formula & symmetry & theory & remark & result \\
\hline
Al₄O₈Ti & C2/m, monoclinic & r²SCANh & - & ΔE_f -3.33 eV atom⁻¹ \\
β-ZrSi & Cmcm & r2SCAN & - & magnetization M 0.00 Bohr magnetons per atom \\
TaVB3 & Cmcm & r2SCAN & - & shear modulus 236 GPa; elastic modulus (E) 563 GPa \\
Te₄Y₃ & Pbam, orthorhombic & r2SCAN & the magnetic order is undecided & magnetization M 0.00 Bohr magnetons per atom \\